First-principles data

crystal, space group, theory, result
C₁₁H₁₁NO₅Zn, No. 2, r²SCAN+rVV10, shortest H–C distance 1.08 Å; shortest C–O distance 1.25 Å; shortest N–C distance 1.32 Å; smallest carbon–carbon separation d_min 1.38 Å; shortest Zn–O distance 2.00 Å
Ca₃PbBr₆Cl₂, No. 12, r²SCAN+rVV10, shortest Ca–Cl distance 2.79 Å; shortest Ca–Br distance 2.86 Å; shortest Pb–Br distance 2.99 Å